isolated Be⁰–Mn⁰ atom pair, lowest electronic state found, relative to the separate atoms by scalar-relativistic ωB97M-V (remark: not checked against measurements) => interaction energy ΔE_int at 1.4 Å 4.440 eV, interaction energy ΔE_int at 1.5 Å 3.397 eV, interaction energy ΔE_int at 1.6 Å 2.706 eV, interaction energy ΔE_int at 1.8 Å 1.755 eV, interaction energy ΔE_int at 2 Å 1.113 eV, interaction energy ΔE_int at 2.2 Å 0.626 eV
amorphous InGaZnO4 (cooled at 270 K/ps), Zn atom (neighbours O at 1.90, 2.04 and 2.12 Å; H at 1.66 Å; nearest metal Ga at 2.79 Å; 1.66 Å from the defect) at an O vacancy holding one H (charge +1; as H on metal; the missing O was bonded to 1 In and 3 Zn; nearest metals Zn at 1.9 Å, Zn at 1.9 Å, Zn at 2.3 Å, In at 2.4 Å and Ga at 3.6 Å) by HSE06 ΔSCF on r2SCAN geometries (remark: not checked against measurements; a learned potential made the glass; without the cell's charged background, about 0.2 eV higher per unit of positive charge) => core-electron binding energy shift ΔCEBE of Zn 2p from the Zn mean in the defect-free film 0.91 eV
SiHF on Ru(0001) by rev-vdW-DF2 (remark: a bond is so stretched that an adsorbate may be little more than its pieces; some starts fell apart, so it may be short-lived) => net charge of the adsorbed species by Bader analysis 0.27 e, ΔΦ_ads at an area of 1.02 nm² per adsorbate 0.15 eV, highest adsorbate normal-mode frequency (harmonic approximation) 1770 1/cm
bare Mo(110) versus amorphous SiO2 with 4.1 OH per nm², initial uptake of MoO2Br2 after the inhibitor aniline (100 Pa; a layer with a one-molecule gap in each cell wherever it stays), precursor at 10 Pa by transition-state theory on rev-vdW-DF2//r2SCAN+rVV10 (no better than guessing on published processes) (remark: this method missed its lab check on sticking probabilities; first steps on ideal surfaces, not a film's selectivity; one patch of a glass that a learned potential made; the limits are for a further step that takes 1 s or no time; the slab has a lower form; this approach missed its lab check on selectivity; uptake on Mo(110) may be too high) => lower bound on log10 of the ratio of uptake rates, Mo(110) to SiO2, at 250 °C 3.4, lower bound on log10 of the ratio of uptake rates, Mo(110) to SiO2, at 400 °C 3.8, lower bound on log10 of the ratio of uptake rates, Mo(110) to SiO2, at 550 °C 4.0, upper limit of the common logarithm of the uptake rate on Mo(110) divided by that on SiO2, 250 °C 6.5, upper limit of the common logarithm of the uptake rate on Mo(110) divided by that on SiO2, 400 °C 6.2, upper limit of the common logarithm of the uptake rate on Mo(110) divided by that on SiO2, 550 °C 6.0
free-standing 1T-ZrSe2 monolayer with one Zr atom replaced by vanadium by rev-vdW-DF2 (remark: a shallow level, mostly set by the cell's size; depends on the cell's size; such values missed their lab check) => (0/-) charge transition level above the VBM 0.27 eV, (0/-) charge transition level below the CBM 0.19 eV, absolute (0/-1) transition level (vacuum level = 0) -5.49 eV
near-interfacial V_O defect containing 2 added H atoms, a-Al2O3 on a-In3GaZn2O8, 2.6 Å into the amorphous In3GaZn2O8 from interface 1 by hybrid DFT (HSE06) (remark: one site in one model; the passivant doesn't stay bonded at the defect; includes a wider rearrangement of the stack; not checked against measurements) => BE (positive if bound) vs. 2 separate interstitial H 5.3 Å into a-In3GaZn2O8, EF set at the a-In3GaZn2O8 CBM -1.58 eV
β-elemental thallium, r2SCAN structure by r2SCAN+SOC + Boltzmann transport with a constant relaxation time (remark: the same calculation in r2SCAN missed its lab check on Hall coefficients for a constant mean free path; the lattice has imaginary phonons at 295 K in one or more functionals) => ordinary low-field Hall coefficient RH at 295 K (negative for electrons) 0.151 ×10⁻¹⁰ m³/C
dangling bond on a Si atom with two Si-Ge bonds and one Si-Si bond near the interface of a HfO2/SiO2 gate stack on Si0.75Ge0.25(001) pseudomorphically strained to Si, 0.6 Å into the Si0.75Ge0.25 from interface 4, the lower (001) face of Si0.75Ge0.25 against SiO2, total charge +1, reaction: Si-H + H on an anion → bare Si + H2 by HISS (remark: one path at one site in one model; an end point may not be fully relaxed; the path dips below its end; the same calculation in HSE06 missed its lab check) => activation energy for the reverse reaction, Ea,r 0.51 eV, energy change of the reaction (products minus reactants) 0.06 eV
clean Si0.75Ge0.25(001)-2×1, band of the Ge-H stretch of GeH3 bonded to Si (one mode per cell) at the reacting site after the step GeH4(g) → GeH3* + H* (at the two atoms of one dimer (bare Si and bare Si)), 2.4 nm² cell by DFT (PBEsol) (remark: not checked against measurements; the product may have lower forms; rough, from few k-points) => total in-plane IR intensity per cell (both components added) 56 km/mol
bare θ-TaN(0001), ending in Ta, surface Ta atom (bonded to 3 N; level with the surface's top heavy atom; one of 12 alike) by r2SCAN ΔSCF on r2SCAN+rVV10 geometries (remark: its lab check passed, but had no case like this; its calibration, in a metal, may not carry over) => Fermi-referenced Ta 4f7/2 XPS binding energy calibrated to a single measured peak 22.60 eV
one carbon atom on suspended monolayer 1H-WS2 with a single top-side sulfur vacancy, where it lands from below by r2SCAN+rVV10 (remark: bonds of the sheet break open) => height above the sheet's mid-plane -1.38 Å, Bader net charge Q_C -0.54 e, magnetic moment in the PAW sphere of C 0.00 μB, shortest distance between the guest C and the S atoms of the sheet 1.79 Å, shortest distance between the guest C and the W atoms of the sheet 2.00 Å, largest sheet-atom displacement 0.72 Å
Σ19 (331)[1-10] symmetric tilt grain boundary in L12 Al3Sc by PBEsol + Landauer transport (remark: the same calculation in r2SCAN missed its lab check on pure metals' clean boundaries) => RA product 1.65 fΩ m², average electron reflection coefficient 48.2 %, Landauer conductance per unit cross-sectional area 0.2929 ×10¹⁵ S/m²
interfacial S in the Rh(111)/N-TaN(0001) coincidence interface (N-terminated TaN, WC structure type), substituting on the most compressed Rh site, one solute atom per 1.00 nm², matched at 16:13 surface cells, rotated by 13.9°, TaN strained by 1.5% and 1.5% by DFT (r2SCAN) (remark: not checked against measurements; an idealized interface, with no sites tried inside the TaN) => ΔE_seg (bulk Rh substitutional reference, negative = exothermic segregation) -0.18 eV
the gas-phase ion-pair formation e⁻ + HSCH2CH2SH → HSCHCH2SH⁺ (rearranged) + H⁻ + e⁻, parent molecule: 1,2-ethanedithiol by B2GP-PLYP-D3(BJ)//ωB97X-D3(BJ) (remark: not checked against measurements) => reaction threshold energy from thermochemistry at 0 K 10.23 eV
otherwise H-covered diamond(001)-2×1, reaction H(g) + CH3* → CH2* + H2(g) (abstraction by a radical) at a surface C atom, a neighbouring C bears H, 1.01 nm² cell by ωB97M-V//r2SCAN+rVV10 with a CCSD(T) cluster correction (remark: not checked against measurements) => E_ads before reaction (negative = bound) 0.06 eV, reaction energy with both reactants and products at infinite separation -0.18 eV, pre-desorption reaction energy, from separated reactants to adsorbed products -0.23 eV, product desorption energy 0.06 eV
otherwise H-covered Si(111), band of the rock of SiH3 bonded to Si (2 modes per cell) at the reacting site after the step SiH4(g) → SiH3* + H* (at two neighbouring top atoms (bare Si and bare Si)), 1.2 nm² cell by rev-vdW-DF2 (remark: not checked against measurements; the product may have lower forms) => absolute IR intensity A per cell (E-field perpendicular to the surface) 0.0 km/mol